Calculated properties

At the RPBE on rescaled r²SCAN geometries level, interstitial S in Cu [Fm-3m] (under 1 bar each of H2S and H2, if no compound forms) (remark: not checked against measurements) shows a base-10 logarithm of the solid solubility of sulfur at 100 °C in atoms per matrix atom of -39.8, a base-10 logarithm of the solid solubility of sulfur at 400 °C in atoms per matrix atom of -23.2 and a base-10 logarithm of the solid solubility of sulfur at 800 °C in atoms per matrix atom of -15.3.
According to RPBE on rescaled r²SCAN geometries, the S–vacancy complex in Pd (palladium) [Fm-3m] (equilibrium vacancies, 1 bar H2S + 1 bar H2, compound formation excluded) (remark: not checked against measurements; run without spin, though r2SCAN would give the crystal moments) has a base-10 logarithm of the solid solubility of sulfur at 100 °C in atoms per matrix atom of -7.7, a base-10 logarithm of the solid solubility of sulfur at 400 °C in atoms per matrix atom of -4.8 and a base-10 logarithm of the solid solubility of sulfur at 800 °C in atoms per matrix atom of -3.3.
At the r2SCAN level, the S interstitial (S_i) in TiAl (titanium monoaluminide) [P4/mmm] (p(S2) = 1 bar, compound formation neglected) (remark: not checked against measurements; run without spin, though r2SCAN would give the crystal moments) shows a base-10 logarithm of the solid solubility of sulfur at 100 °C in atoms per matrix atom of -3.6, a base-10 logarithm of the solid solubility of sulfur at 400 °C in atoms per matrix atom of -4.5 and a base-10 logarithm of the solid solubility of sulfur at 800 °C in atoms per matrix atom of -4.8.
At the RPBE on rescaled r²SCAN geometries level, S trapped at a vacancy in Mo [Im-3m] (vacancies in equilibrium, under 1 bar each of H2S and H2, if no compound forms) (remark: not checked against measurements) shows a base-10 logarithm of the solid solubility of sulfur at 100 °C in atoms per matrix atom of -23.0, a base-10 logarithm of the solid solubility of sulfur at 400 °C in atoms per matrix atom of -13.1 and a base-10 logarithm of the solid solubility of sulfur at 800 °C in atoms per matrix atom of -8.4.
According to r²SCAN+rVV10 on rescaled r²SCAN geometries, the S interstitial (S_i) in NiAl (nickel monoaluminide) [Pm-3m] (p(H2S) = p(H2) = 1 bar, assuming no compound formation) (remark: not checked against measurements) has a base-10 logarithm of the solid solubility of sulfur at 100 °C in atoms per matrix atom of -59.7, a base-10 logarithm of the solid solubility of sulfur at 400 °C in atoms per matrix atom of -33.9 and a base-10 logarithm of the solid solubility of sulfur at 800 °C in atoms per matrix atom of -21.8.
According to r²SCAN+rVV10 on rescaled r²SCAN geometries, the S interstitial (S_i) in RuAl (ruthenium monoaluminide) [Pm-3m] (p(S2) = 1 bar, compound formation neglected) (remark: not checked against measurements) has a base-10 logarithm of the solid solubility of sulfur at 100 °C in atoms per matrix atom of -33.6, a base-10 logarithm of the solid solubility of sulfur at 400 °C in atoms per matrix atom of -20.9 and a base-10 logarithm of the solid solubility of sulfur at 800 °C in atoms per matrix atom of -15.0.
According to PBEsol on rescaled r²SCAN geometries, interstitial S in Rh [Fm-3m] (under 1 bar each of H2S and H2, if no compound forms) (remark: not checked against measurements) has a base-10 logarithm of the solid solubility of sulfur at 100 °C in atoms per matrix atom of -32.0, a base-10 logarithm of the solid solubility of sulfur at 400 °C in atoms per matrix atom of -19.1 and a base-10 logarithm of the solid solubility of sulfur at 800 °C in atoms per matrix atom of -13.0.
According to r²SCAN+rVV10 on rescaled r²SCAN geometries, the S–vacancy complex in Ir (iridium) [Fm-3m] (exposed to S2 gas at 1 bar, equilibrium vacancy population, compound formation suppressed) (remark: not checked against measurements) has a base-10 logarithm of the solid solubility of sulfur at 100 °C in atoms per matrix atom of -27.9, a base-10 logarithm of the solid solubility of sulfur at 400 °C in atoms per matrix atom of -17.2 and a base-10 logarithm of the solid solubility of sulfur at 800 °C in atoms per matrix atom of -12.1.